Calculated properties

| compound | space group | case | method | result |
|---|---|---|---|---|
| Ti2CoAl5 | C2/m | - | LDA | mean atomic volume 14.5 A^3/atom |
| RuCuZn2 | Fm-3m | - | vdW-DF3-opt2 | DOS within ~0.2 eV of EF 0.302 states/eV per atom; average Fermi velocity 6.198 10⁵ m/s |
| Fr2KI3 | P-3m1 | P-3m1 order with 17% unlike pairs | HSE | mean atomic volume 56.7 A^3/atom |
| BiCa2S5Tl | Cmc2_1, orthorhombic | pressure: 6 GPa | TASK | calculated lowest direct band-gap energy E_dir 1.302 eV |